| Formula | Symmetry | System | Functional | Computed band gap [eV] | experimental value |
|---|---|---|---|---|---|
| Mg<sub>5</sub>Se<sub>2</sub>Te<sub>3</sub> | I-4m2 | - | HISS | 3.46 | - |
| Zr<sub>2</sub>CAs | R3m | on the lattice of Ti2CAs | PBEsol | 0.00 | - |
| SiGe | R-3m | -1.5% biaxial strain in the (0001) plane | B1WC | 0.96 | Si0.5Ge0.5 (alloy, amorphous): optical gap = 1.45 eV (film, hydrogenated a-Si,Ge:H, about 50 at.% Ge, glow discharge, Tauc plot) |
| Zn<sub>3</sub>MgSeTe<sub>3</sub> | R3m | - | r²SCAN | 1.92 | - |
| GaB3As3Bi | P3m1 | - | B3LYP | 1.00 | - |
| barium aluminum tantalate | Fm-3m | - | TASK | 4.70 | - |
| Ca<sub>5</sub>SrP<sub>3</sub>At<sub>3</sub> | Cm | at 3 GPa | WC | 1.45 | - |
| Ga2AlPSb2 | I-4m2 | on the lattice of Ga2AlPAs2 | PBEsol | 0.34 | - |
| Ga<sub>2</sub>AlInP<sub>4</sub> | Pmm2 | - | r²SCAN | 1.71 | - |
| Ag2Al | C2/m | - | HSE06 | 0.00 | - |
| SnCdTl<sub>2</sub>Te<sub>4</sub> | I-42m | - | HSE06 | 0.39 | - |
| AlB<sub>3</sub>P<sub>3</sub>As | Pm | - | HSE06 | 0.98 | - |